Calculated properties

r²SCAN+SOC gives a (010) slab of Zr2AlSi2 (C2/c, No. 15) (film thickness 5.2 Å) a density of states within about 0.2 eV of the Fermi level of 0.500 states/eV per atom.
PBEsol predicts that MgZrSb2 (P-3m1) has a density of states within about 0.2 eV of the Fermi level of 0.338 states/eV per atom, a mean Fermi velocity of 5.673 10⁵ m/s, a shear modulus (Hill average) of 34.54 GPa, a Young's modulus (Hill average) of 88.46 GPa, an elastic constant C11 of 95.27 GPa and an elastic constant C12 of 48.93 GPa.
r²SCAN+rVV10 predicts that a (110) slab of HfTa5Mo4 (P4/mmm, No. 123) (film thickness 6.8 Å) has a density of states within about 0.2 eV of the Fermi level of 0.969 states/eV per atom.
vdW-DF-C09 predicts that a sheet of CaC12 (P6/mmm) (2 layers) has a density of states within about 0.2 eV of the Fermi level of 0.185 states/eV per atom.
PBEsol predicts that a (100) slab of CaScSb (I4/mmm, No. 139) (film thickness 4.5 Å) has a density of states within about 0.2 eV of the Fermi level of 2.042 states/eV per atom.
PBEsol predicts that the (110) surface of Ta3Mo2Rh (P4/mmm) (9.1 Å film) has a density of states within about 0.2 eV of the Fermi level of 0.825 states/eV per atom.
PBEsol gives a (110) film of Cs2NaTiCl6 (about 11 Å thick) a density of states within about 0.2 eV of the Fermi level of 0.621 states/eV per atom, a spin polarisation near the Fermi level of 100 % and a largest spin moment on one atom of 1.008 μB.
r²SCAN+SOC gives a (100) slab of BaAu2AgGa (I-4m2, No. 119) (film thickness 8.9 Å) (remark: doubtful) a density of states within about 0.2 eV of the Fermi level of 0.416 states/eV per atom.
HSE06 predicts that Hf2NbCN2 (I4mm) has a density of states within about 0.2 eV of the Fermi level of 0.256 states/eV per atom.
r2SCAN gives a (11-20) slab of BaLaPd2P2 (P-3m1, No. 164) (film thickness 10.5 Å) a density of states within about 0.2 eV of the Fermi level of 0.457 states/eV per atom.
HSE06 predicts that a (110) slab of Co2Pt3Cu (P4/mmm, No. 123) (film thickness 7.6 Å) has a density of states within about 0.2 eV of the Fermi level of 0.339 states/eV per atom, a spin polarisation near the Fermi level of -7.64 % and a largest spin moment on one atom of 2.535 μB.
r²SCAN+SOC predicts that a (110) slab of Ta4Nb2C5 (C2/m, No. 12) (film thickness 9.0 Å) has a density of states within about 0.2 eV of the Fermi level of 0.459 states/eV per atom.
HISS gives a (100) slab of Ni7Ge2Si (I4/mmm, No. 139) (film thickness 5.4 Å) a density of states within about 0.2 eV of the Fermi level of 0.233 states/eV per atom.
HSE06 gives TiRh8 (I4/mmm, No. 139) a density of states within about 0.2 eV of the Fermi level of 0.688 states/eV per atom.
PBEsol+SOC predicts that Pt2Cu (P63/mmc) has a density of states within about 0.2 eV of the Fermi level of 0.901 states/eV per atom.
HSE06 predicts that a (001) slab of TaSi (P213, No. 198) (film thickness 5.0 Å) has a density of states within about 0.2 eV of the Fermi level of 0.381 states/eV per atom.
r2SCAN gives a (010) slab of Cu2InSe2S (Cc, No. 9) (film thickness 11.7 Å) a density of states within about 0.2 eV of the Fermi level of 0.624 states/eV per atom.
r2SCAN gives HfMnIr2 (Fm-3m) a density of states within about 0.2 eV of the Fermi level of 0.228 states/eV per atom, a mean Fermi velocity of 4.481 10⁵ m/s, a spin polarisation near the Fermi level of 74.34 % and a largest spin moment on one atom of 4.158 μB.
LDA predicts that a (010)-oriented slab of Ca2PdAu (~9 Å thick, indexed on the ordered crystal's axes) (remark: doubtful) has a density of states within about 0.2 eV of the Fermi level of 0.466 states/eV per atom.
rev-vdW-DF2 gives LaAu2AgAl2 (P-3m1, No. 164) a density of states within about 0.2 eV of the Fermi level of 0.515 states/eV per atom.
SOGGA predicts that a (100)-oriented slab of BaCoSi2 (~10 Å thick, indexed on the ordered crystal's axes, outermost Ba replaced by La) has a density of states within about 0.2 eV of the Fermi level of 0.859 states/eV per atom.
rVV10 predicts that a 2D sheet of Ca2FeO3Br (P4/nmm, No. 129) (2-layer-thick film) (remark: not the ground state) has a density of states within about 0.2 eV of the Fermi level of 0.460 states/eV per atom, a spin polarisation near the Fermi level of -77.71 % and a largest spin moment on one atom of 3.303 μB.
HSE06 gives a (100)-oriented slab of Ag8Cu (approximately 9 Å thick, {731} in cubic notation) a density of states within about 0.2 eV of the Fermi level of 0.219 states/eV per atom.
PBEsol gives a (100) slab of Sr2CuWO6 (I4/m, No. 87) (film thickness 10.7 Å) a density of states within about 0.2 eV of the Fermi level of 0.270 states/eV per atom, a spin polarisation near the Fermi level of -61.13 % and a largest spin moment on one atom of 0.541 μB.
LDA predicts that a 2D sheet of CoTeI (Pmmn, No. 59) (2-layer-thick film) has a density of states within about 0.2 eV of the Fermi level of 0.476 states/eV per atom.
HISS predicts that a (001)-oriented slab of MoRu6 (film thickness ~12 Å, {210}-oriented with respect to the parent cubic axes, Ni in place of the outermost Ru) has a density of states within about 0.2 eV of the Fermi level of 0.657 states/eV per atom.
r²SCAN+rVV10 gives SnAsTe3 (R3m, No. 160) a density of states within about 0.2 eV of the Fermi level of 0.442 states/eV per atom.
rMS-RPBEl predicts that a (101) slab of SrNi2Si2 (I4/mmm, No. 139) (film thickness 11.2 Å) has a density of states within about 0.2 eV of the Fermi level of 0.611 states/eV per atom.
PBEsol predicts that WCuAl (P3112, No. 151) has a density of states within about 0.2 eV of the Fermi level of 0.627 states/eV per atom.
HSE12s gives a (110) slab of YZrCo2 (P4/mmm, No. 123) (film thickness 4.5 Å) (remark: doubtful) a density of states within about 0.2 eV of the Fermi level of 0.717 states/eV per atom.
PBEsol gives the (100) surface of Fe2Co5Si (Pbam) (9.6 Å film) a density of states within about 0.2 eV of the Fermi level of 0.855 states/eV per atom, a spin polarisation near the Fermi level of -30.08 % and a largest spin moment on one atom of 2.937 μB.
optB86b-vdW gives Mg8Bi (I4/mmm, No. 139) a density of states within about 0.2 eV of the Fermi level of 0.408 states/eV per atom.